{"formula": "2H delafossite CuInO2", "xc": "HSE06", "calculated smallest valence-to-conduction band separation at the same k-point [eV]": 2.65, "ρ [g/cc]": 6.37}